Simulation summary

When FeSb2 in Pnnm is calculated with GGA-PBE, the electronic DOS in a window of about ±0.2 eV centered on the Fermi energy is 0.799 states/eV per atom, the spin polarisation of the electronic states near the Fermi level is -66.24 % and the maximum spin magnetic moment on a single atom is 1.094 μB.
When Co1 Mo1 Ta2 in Fm-3m, #225 is calculated with GGA-PBE, the electronic DOS in a window of about ±0.2 eV centered on the Fermi energy is 0.736 states/eV per atom, the spin polarisation of the electronic states near the Fermi level is 41.57 % and the maximum spin magnetic moment on a single atom is 0.856 μB.
We ran GGA-PBE on the Ba2 Ge1 Si3 (010) surface in Imm2, #44 (7.1 Å film) and found that its electronic DOS in a window of about ±0.2 eV centered on the Fermi energy is 0.426 states/eV per atom.
We ran DFT-LDA on a two-dimensional structure of Pd1 S6 Ta2 in C2/m, #12 (1 layer) and found that its electronic DOS in a window of about ±0.2 eV centered on the Fermi energy is 0.161 states/eV per atom.